[PBEsol] TiF (titanium(I) fluoride) (space group P63mc), at 10 GPa (remark: doubtful: it includes the strain energy of another functional's geometry): enthalpy relative to the P42/mmc phase = -133.9 meV atom⁻¹